Simulation summary

Al(CH3CH(CH2)CH3)2Cl adsorbed on Al/Ni-terminated NiAl(110) by rev-vdW-DF2 → closest Al(ads)–Ni(surf) contact 2.52 angstrom, shortest bond from adsorbate Al to surface Al 3.16 angstrom, closest Cl(ads)–Al(surf) contact 2.37 angstrom, r(Al–C) within the adsorbate 2.00 angstrom, r_max(C–C), adsorbate-internal bonds 1.54 angstrom, r(Al–Cl) within the adsorbate 2.38 angstrom
the reaction MoF6* + BH2* → MoF5* + BH2F* on Mo(110) by harmonic transition-state theory on rev-vdW-DF2 (remark: this method missed its lab check on barriers; the path may rise further; only an estimate, as no saddle converged; further bonds break past the saddle) → common logarithm of the rate constant of the back reaction in s⁻¹ per site, at 300 °C and unit coverages -1.2
anatase TiO2:In,Ta (2 In and 2 Ta at Ti sites, 8-formula-unit cell), most stable configuration found, cell and ions fully relaxed, P-1 symmetry, ideal anatase axes (a ≤ b), single-domain response at fixed strain, T = 0 K by r2SCAN+rVV10 with PBEsol's Born charges and ε∞ (remark: this method missed its lab check) → lowest principal static dielectric constant 14.7, middle eigenvalue of ε_static 40.7, largest eigenvalue of the static dielectric tensor 45.6
a-HfO2 with a surface OH coverage of 6.7 per nm², reaction O-H* + RuCpEt(CO)2 → O-RuEt(CO)2* + CpH (RuCpEt(CO)2 = dicarbonyl(cyclopentadienyl)(ethyl)ruthenium), 1.19 nm² of surface per supercell by r2SCAN+rVV10 (remark: one patch of a glass that a learned potential made) → length of the new Ru-O bond in the product 2.15 angstrom
gaseous GeH2F2, name: difluorogermane by PBE0-D3(BJ)//ωB97X-D3(BJ) (remark: not checked against measurements) → adiabatic IP 11.97 eV, adiabatic electron affinity EA_ad 0.21 eV, vertical detachment energy of the anion 2.50 eV
tBuCOOH adsorbed on bare α-MoO3(010), molecular adsorption, coverage 0.77 nm⁻² by r2SCAN+rVV10 → E_ads (negative for stable adsorption) -0.57 eV
gaseous SnCl3(NH2), name: amidotrichlorotin by binary-encounter-Bethe (BEB) theory on Hartree-Fock orbitals with an ωB97M-V threshold (remark: not checked against measurements) → electron-impact TICS at 12 eV 0.129 Å², electron-impact TICS at 15 eV 1.41 Å², electron-impact TICS at 20 eV 4.95 Å², electron-impact TICS at 30 eV 9.77 Å², electron-impact TICS at 50 eV 13.7 Å², electron-impact TICS at 70 eV 14.4 Å²
gas-phase reaction Al(CH3CH(CH2)CH3)2Br → Al(CH3CH(CH2)CH3)(CH3)Br + CH3CHCH2 by transition-state theory on CCSD(T)//PBE0-D3(BJ) with Lindemann falloff (remark: the same calculation in ωB97M-V missed its lab check on main-group rates) → common logarithm of the gas-phase rate coefficient in s⁻¹ at 300 °C, N2 pressure 100 Pa -1.3
YRhIn (P-62m), r2SCAN structure by r2SCAN + Boltzmann transport with a constant relaxation time (remark: this method missed its lab check on Hall coefficients for a constant mean free path; so anisotropic that a polycrystal's value can lie far from the mean) → ordinary R_H (B ∥ a, B → 0, 295 K) -0.983 ×10⁻¹⁰ m³/C, low-field ordinary Hall coefficient R_H at 295 K for B ∥ c -8.42 ×10⁻¹⁰ m³/C, ordinary R_H at 295 K (low-field limit, directional average, negative if electron-like) -3.46 ×10⁻¹⁰ m³/C
complex of MoO2Br with SiBrCl3 produced in the gas-phase abstraction reaction between MoO2Br2 and SiCl3, spin doublet by ωB97X-D3(BJ) → Mo–Br separation for the bond that undergoes scission in the reaction 2.62 angstrom, Mayer bond order for the molybdenum–bromine bond that undergoes cleavage in the reaction 0.48, Si–Br distance (bond formed in the reaction) 2.26 angstrom, Si-Br MBO (bond formed on reaction) 0.97
clean W(110), bis(ethylbenzene)molybdenum adsorbed on a full inhibitor layer of 3-hexyne (bound by hexyne → C6H9* + ½ H2; 3.4 per nm²), 1.48 nm² of surface per supercell by r2SCAN+rVV10 → d_min(H_molecule–H_inhibitor) 2.04 angstrom, height of the precursor Mo atom above the topmost heavy atom of the undisturbed layer 3.4 angstrom, net QTAIM (Bader) charge of the adsorbed species 0.17 e
β-phase Si3N4(0001) with surface group densities of 6.0 nm⁻² (NH2) and 6.0 nm⁻² (NH), reaction Ru(dmbd)(CO)3 → Ru(dmbd)(CO)2* + CO (neutral ligand's displacement; dmbd = 2,3-dimethylbutadiene), slab model with a 1.50 nm² lateral cell by ωB97M-V//r2SCAN+rVV10 (remark: not checked against measurements) → precursor-state adsorption energy before reaction (negative = bound) -0.61 eV, E(separated products) − E(separated reactants) 0.15 eV, energy of reaction from isolated reactants to adsorbed products, before any product desorbs 0.01 eV, energy needed to release the adsorbed product into the gas phase 0.14 eV
Ti2AlN (No. 194), Si diffusing by the vacancy mechanism, occupying the Al lattice site, associated with a missing Al atom by PBEsol on r2SCAN geometries (remark: the same calculation in r2SCAN missed its lab check) → extrinsic diffusion activation energy (fixed vacancy concentration) 0.66 eV
S-exchanged, initially bare w-ZnO(10-10) (1.5 O nm⁻² replaced), periodic surface cell, 1.34 nm² in area by HSE06//r2SCAN+rVV10 → valence band maximum of the slab relative to vacuum -6.67 eV, slab E_C relative to the vacuum level -4.39 eV
charge-compensated La/Sc co-doped polar orthorhombic HfO2 (Pca2_1) with La on 6.25% and Sc on 6.25% of cation sites and vacancies on 3.12% of O sites, zero stress, single Hf28La2Sc2O62 SQS, homogeneous polarization switching via Pbcm, O ions crossing the cation planes by LDA (remark: not checked against measurements) → energy barrier for polarization reversal 141.7 meV per formula unit, E_reversed − E_initial (dopants fixed in place) -4.5 meV per formula unit, spontaneous polarization P_s (half the switched charge along c) 66.2 μC cm⁻²
reaction Ru(cymene)(chd)* → Ru(cyclo[CH2CHCHCHCHCH])(cymene)* + H* on Ru(0001) precovered with 3.8 NH per nm², 1.59 nm² cell, chd: 1,3-cyclohexadiene, cymene: p-cymene by rev-vdW-DF2 → stretched C-H bond length in the TS geometry (bond breaking) 1.53 angstrom, TS imaginary mode frequency with a frozen slab (absolute value) 832 cm-1, net Bader charge on the adsorbate in the activated complex -0.15 e, ZPE correction to the forward barrier -0.25 eV
amorphous SiO2 with 4.1 OH per nm², reaction O-[C3H9Si]* + Hf(MeCp)2Me(OMe) → O-Hf(MeCp)2(OMe)* + [C3H9Si]Me (Hf(MeCp)2Me(OMe) = methoxo(methyl)bis(methylcyclopentadienyl)hafnium) at a full inhibitor layer of (dimethylamino)trimethylsilane (bound by SiMe3(NMe2) + H* → SiC3H9* + C2H7N; 2.8 per nm²), less one molecule per cell,, 1.45 nm² cell, gas at 10 Pa by transition-state theory on HSE06-D3(BJ)//r2SCAN+rVV10 (remark: not checked against measurements; a spectator ligand has slipped on or left its metal; an unconfirmed saddle; one patch of a glass that a learned potential made; the separated products may be too high; the slab has a lower form; with estimated vibrations) → log10 of the net rate per site in s⁻¹ at 150 °C, ignoring competing reactions -21.0, log10 of the net rate per site in s⁻¹ at 250 °C, ignoring competing reactions -17.8, log10 of the net rate per site in s⁻¹ at 350 °C, ignoring competing reactions -15.6
La-doped monoclinic Hf0.5Zr0.5O2 (P21/c) with La on 12.5% of cation sites and charge-compensating vacancies on 3.12% of O sites, σ = 0, single SQS configuration, Hf14Zr14La4O62 by HSE06 on r2SCAN+rVV10 geometries (remark: not checked against measurements) → offset of the highest occupied level from that of the polar Pca2_1 phase, aligned at the anions 0.00 eV, CBM relative to the polar Pca21 phase's CBM, anion-aligned -0.20 eV
a-InGaZnO (In:Ga:Zn = 1:1:4), O atom (neighbours Zn at 1.89 Å (which has 3 O), Zn at 1.99 Å (4 O), In at 2.22 Å (4 O), In at 2.35 Å (6 O); 2.11 Å from the defect) at an O vacancy holding one H (charge 0; as H on metal; the missing O was bonded to 2 In and 2 Zn; nearest metals In at 1.9 Å, In at 2.2 Å, Zn at 2.3 Å, Zn at 2.5 Å and In at 3.5 Å) by r²SCAN (remark: not checked against measurements; a learned potential made the glass; it may ionize in a larger cell; this form is never the stable one in HSE06) → isotropic hyperfine interaction constant of the ¹⁷O nucleus -40.7 MHz, principal ¹⁷O hyperfine coupling constant of smallest magnitude -28.7 MHz, intermediate-magnitude principal component of the oxygen-17 hyperfine interaction -28.8 MHz, principal ¹⁷O hyperfine coupling constant of largest magnitude -64.6 MHz
Ag6 cluster adsorbed on the bare (100) surface of distorted cubic TaN, most stable cluster geometry obtained, surface reaction not included by GGA-PBEsol (remark: the same calculation in r2SCAN+rVV10 missed its lab check; a larger cell may hold a lower, longer shape; a soft, vacancy-free slab, unlike the real crystal) → energy cost of splitting off one atom as an isolated adatom 0.93 eV
N on O's site in amorphous In-Zn oxide (In:Zn = 1:5), at an O site originally bonded to Zn at 1.96 Å, Zn at 1.99 Å, Zn at 2.01 Å, Zn at 2.09 Å by HSE (remark: a learned potential made the glass; not checked against measurements, and a related check on crystals missed; one site in one model) → ε(+/-) − E_v 1.59 eV
one He atom on free-standing monolayer 1T-HfS2 with one S vacancy in the upper face, in its physisorption well on the upper side by HSE06-D3(BJ) on r2SCAN+rVV10 geometries → calculated E_g at Γ (47-atom periodic sheet) 0.36 eV
wurtzite GaN co-doped with Sr (8.33% of cation sites) and Si (8.33% of cation sites), σ = 0, single SQS configuration, Ga40Sr4Si4N48 by r2SCAN+rVV10 → effective coordination number of Ga 3.9, mean bond length of gallium atoms 1.948 angstrom, effective coordination number of Sr 4.0, mean bond length of strontium atoms 2.362 angstrom, effective coordination number of Si 3.9, mean bond length of silicon atoms 1.793 angstrom
amorphous InGaZnO4 (cooled at 270 K/ps), O atom (bonded to 2 In, 1 Ga and 1 Zn; 2.52 Å from the defect) at interstitial H (charge -1; as H on metal; nearest metals Zn at 1.6 Å, In at 1.8 Å, Ga at 2.5 Å, Zn at 3.0 Å and In at 3.2 Å) by LAK on r2SCAN geometries (remark: such values missed their lab check; a learned potential made the glass; usually not the lowest form at this charge) → ¹⁷O NMR quadrupolar coupling parameter C_Q -2.11 MHz